Calculated properties

Task: estimate the PBE0-D3(BJ)//ωB97X-D3(BJ) result for the gas-phase dissociative ionization e⁻ + MnCp(CO)2(NH3) → MnCp(CO)2⁺ + NH3 + 2 e⁻ (remark: not checked against measurements; a ground state's spin is unsure).
Answer: thermochemical threshold energy at 0 K 7.65 eV

Task: estimate the B2GP-PLYP-D3(BJ)//ωB97X-D3(BJ) result for the gas-phase dissociative ionization e⁻ + Zr(OMe)4(OMe2) → Zr(OMe)4 + Me2O⁺ + 2 e⁻ (remark: not checked against measurements).
Answer: thermochemical threshold energy at 0 K 10.30 eV

Task: estimate the B2GP-PLYP-D3(BJ)//ωB97X-D3(BJ) result for the gas-phase ion-pair formation e⁻ + Pt(vtms)(CO)2 → Pt(CO)2⁻ + SiMe3(vinyl)⁺ + e⁻ (vtms: vinyltrimethylsilane) (remark: not checked against measurements).
Answer: thermochemical threshold energy at 0 K 9.67 eV

Task: estimate the CCSD(T)//ωB97X-D3(BJ) result for the gas-phase dissociative ionization e⁻ + AuMe(PF3) → Au(PF3)⁺ + CH3 + 2 e⁻ (remark: not checked against measurements).
Answer: thermochemical threshold energy at 0 K 10.55 eV

Q: What does r²SCAN-D4//ωB97X-D3(BJ) give for the gas-phase dissociative ionization e⁻ + Sb(tBu)Cl2 → Sb(tBu)Cl + Cl⁺ + 2 e⁻ (remark: not checked against measurements)?
A: The thermochemical threshold energy at 0 K is 16.53 eV.

Task: estimate the PBE0-D3(BJ)//ωB97X-D3(BJ) result for the gas-phase dissociative ionization e⁻ + BMe3(thf) → BMe2(thf)⁺ + CH3 + 2 e⁻ (thf: tetrahydrofuran) (remark: not checked against measurements).
Answer: thermochemical threshold energy at 0 K 7.97 eV

Q: What does ωB97M-V//ωB97X-D3(BJ) give for the gas-phase dissociative electron attachment e⁻ + MgPhCl → MgCl + Ph⁻ (remark: not checked against measurements)?
A: The thermochemical threshold energy at 0 K is 2.05 eV.

Task: estimate the r²SCAN-D4//ωB97X-D3(BJ) result for the gas-phase dissociative electron attachment e⁻ + Hf(OMe)4(py) → Hf(OMe)4⁻ + pyridine (py: pyridine) (remark: not checked against measurements).
Answer: thermochemical threshold energy at 0 K 1.28 eV

Q: What does B2GP-PLYP-D3(BJ)//ωB97X-D3(BJ) give for the gas-phase dissociative electron attachment e⁻ + V(NtBu)I3 → V(NtBu)I2⁻ + I (remark: not checked against measurements; the double hybrid and the other functionals disagree; spin-contaminated)?
A: The thermochemical threshold energy at 0 K is 1.27 eV.

Task: estimate the CCSD(T)//ωB97X-D3(BJ) result for the gas-phase ion-pair formation e⁻ + Ta(NEt)I3 → Ta(NEt)I2⁺ + I⁻ + e⁻ (remark: not checked against measurements).
Answer: thermochemical threshold energy at 0 K 7.89 eV

Q: What does CCSD(T)//ωB97X-D3(BJ) give for the gas-phase dissociative ionization e⁻ + MoCpMe2 → MoCpMe + CH3⁺ + 2 e⁻ (remark: not checked against measurements; a ground state's spin is unsure)?
A: The thermochemical threshold energy at 0 K is 12.10 eV.

Task: estimate the r²SCAN-D4//ωB97X-D3(BJ) result for the gas-phase dissociative electron attachment e⁻ + AlMe2(NC4H8) → AlMe2 + NC4H8⁻ (ligand: pyrrolidino) (remark: not checked against measurements).
Answer: thermochemical threshold energy at 0 K 3.27 eV